## ordered In₀.₆Ga₀.₄As₀.₈Sb₀.₂ in Cm, neutral Ga-on-In antisite defect (GaIn) (site 2 of 3), 30-atom supercell, referenced to the pure elements
SevenNet-l3i5 (machine-learned potential) results
formation energy: -0.13 eV

## Y₆Sb₅Se in C2/m, neutral Y monovacancy (VY) (site 2 of 2), 36-atom supercell, referenced to the pure elements
DFT (PBEsol) results
remark: doubtful
formation energy: 3.82 eV

## AuSc₄Se₃ in P2/c, neutral Au monovacancy (VAu), 32-atom supercell, referenced to the pure elements
HSE06 hybrid DFT results
remark: doubtful: it includes the strain energy of another functional's geometry
formation energy: 1.94 eV

## ordered PtS₀.₈SeTe₀.₂ in P3m1, neutral S-on-Pt antisite defect (SPt) (site 4 of 5), 45-atom supercell, referenced to the pure elements
PET-OMAD-S (machine-learned potential) results
remark: doubtful: it includes the strain energy of another functional's geometry
formation energy: 1.94 eV

## ordered Mg₀.₂₅Hg₀.₇₅Se₀.₅Te₀.₅ in Cmm2, neutral Hg self-interstitial (Hgᵢ), 32-atom supercell, referenced to the pure elements
DFT (PBEsol) results
remark: doubtful
formation energy: 1.23 eV

## Mo₈P₅ in Pm, neutral Mo monovacancy (VMo) (site 3 of 8), 26-atom host supercell, Mo-rich regime
r2SCAN meta-GGA results
formation energy: 1.63 eV

## CoCN₂ in P6₃/mmc, neutral H at an interstitial site (Hᵢ), 32-atom supercell, referenced to the pure elements
r2SCAN meta-GGA results
remark: doubtful: the cells may differ in a second way, such as a distortion that only some of them made, so their differences needn't come from the stated change
formation energy: -0.87 eV

## GaIn₂N₃ in R3, neutral In monovacancy (VIn) (site 1 of 2), 24-atom supercell, referenced to the pure elements
HSE06 hybrid DFT results
remark: doubtful: it includes the strain energy of another functional's geometry
formation energy: 6.06 eV

## YbRh2Si2 in I4/mmm, neutral Rh vacancy, 25-atom cell, from the pure elements
DFT (PBEsol) results
formation energy: 3.02 eV

## La₅Ca₃ in P4/mmm, neutral Ca monovacancy (VCa) (next to 12 Ca), 32-atom host supercell, La-rich regime
MS-PBEl results
remark: doubtful: it includes the strain energy of another functional's geometry
formation energy: 1.17 eV

## AlZn₃Ag₃ in P6₃/m, neutral Al-on-Zn antisite defect (AlZn), 28-atom supercell, referenced to the pure elements
DFT-LDA results
remark: doubtful: it includes the strain energy of another functional's geometry
formation energy: -0.02 eV

## InGa6AlSb8 in P1, neutral Ga vacancy (site 1 of 6), 32-atom cell, from the pure elements
DFT-LDA results
remark: doubtful: it includes the strain energy of another functional's geometry
formation energy: 2.20 eV

## MgTaIr2 in P4/mmm, neutral Ir vacancy, 32-atom cell, from the pure elements
MACE-MPA-0 (machine-learned potential) results
formation energy: 2.17 eV

## Al₃Cu₂Ru in P4/mmm, neutral Al monovacancy (VAl) (8-fold site), 24-atom supercell, referenced to the pure elements
DFT (PBEsol) results
formation energy: 1.51 eV

## Na3Ca2TaO6 in Fddd, neutral Ca vacancy, 24-atom cell, from the pure elements
SevenNet-0 (machine-learned potential) results
formation energy: 8.25 eV

## IrCo3Ag3Cu in P-4m2, neutral Co-on-Ag antisite (next to 4 Ag, 4 Co and 4 Ir), 32-atom cell, from the pure elements
SevenNet-l3i5 (machine-learned potential) results
formation energy: -0.64 eV

## SnZnPdIr in I4̄m2, neutral Sn monovacancy (VSn), 32-atom supercell, referenced to the pure elements
PET-OMAD-S (machine-learned potential) results
formation energy: 1.59 eV

## Sn₃Ag₂Se₈ in C2/m, neutral Ag monovacancy (VAg), 26-atom supercell, referenced to the pure elements
r2SCAN meta-GGA results
remark: doubtful: it includes the strain energy of another functional's geometry
formation energy: 1.01 eV

## NiIr₃Si₂ in P4̄m2, neutral Ni monovacancy (VNi), 24-atom supercell, referenced to the pure elements
DFT (PBEsol) results
formation energy: 1.75 eV

## Ge₅Si₂C in Cmm2, neutral Cu at an interstitial site (Cuᵢ), 32-atom supercell, referenced to the pure elements
HSE06 hybrid DFT results
remark: doubtful: it includes the strain energy of another functional's geometry
formation energy: 1.33 eV

## Al₂Pd₂Ti₃ in R3̄m, neutral Al-on-Ti antisite defect (AlTi) (next to 6 Al, 4 Pd and 4 Ti), 28-atom supercell, referenced to the pure elements
r2SCAN meta-GGA results
formation energy: -0.15 eV

## ordered BaSe₀.₅Te₀.₅ in P4/mmm, neutral Ba monovacancy (VBa) (next to 4 Se and 2 Te), 32-atom supercell, referenced to the pure elements
PET-OMat-S (machine-learned potential) results
formation energy: 5.82 eV

## MnCa₅Se₆ in C2/m, neutral Mn self-interstitial (Mnᵢ), 36-atom supercell, referenced to the pure elements
DFT-LDA results
remark: doubtful: it includes the strain energy of another functional's geometry
formation energy: 2.24 eV

## Hf2Zr2TaS10 in P-3m1, neutral H interstitial, 45-atom cell, from the pure elements
r2SCAN+D3(BJ) results
formation energy: 0.96 eV

## Y6BiAs2S3 in P-1, neutral S vacancy (site 2 of 2), 36-atom cell, from the pure elements
optB88-vdW results
remark: doubtful: it includes the strain energy of another functional's geometry
formation energy: 4.86 eV

## In₂ZnRh₄Fe in P4/mmm, neutral Rh monovacancy (VRh), 32-atom supercell, referenced to the pure elements
r2SCAN meta-GGA results
formation energy: 1.29 eV

## Ir₄Mg₂SrSi₄ in I4̄2m, neutral Mg monovacancy (VMg), 33-atom supercell, referenced to the pure elements
r2SCAN meta-GGA results
remark: doubtful: it includes the strain energy of another functional's geometry
formation energy: 2.03 eV

## RhLaSr₂ in Cm, neutral La self-interstitial (Laᵢ), 36-atom supercell, referenced to the pure elements
HSE06 hybrid DFT results
remark: doubtful: it includes the strain energy of another functional's geometry
formation energy: 1.09 eV

## ScSe in P6₃/mmc, neutral B at an interstitial site (Bᵢ), 36-atom host supercell, Sc-rich regime
DFT-LDA results
remark: doubtful: it includes the strain energy of another functional's geometry
formation energy: 2.75 eV

## ordered WS₁.₅Se₀.₅ in Imm2, neutral S monovacancy (VS) (site 1 of 3), 24-atom supercell, referenced to the pure elements
rVV10 results
formation energy: 3.38 eV

## SnNiMg₁₄ in Amm2, neutral Mg monovacancy (VMg) (site 1 of 7), 32-atom supercell, referenced to the pure elements
AM05 results
remark: doubtful: it includes the strain energy of another functional's geometry
formation energy: 0.91 eV

## Ag₃Pd₄Te in I4/mmm, neutral Te monovacancy (VTe), 32-atom supercell, referenced to the pure elements
HSE06 hybrid DFT results
remark: doubtful: it includes the strain energy of another functional's geometry
formation energy: 2.09 eV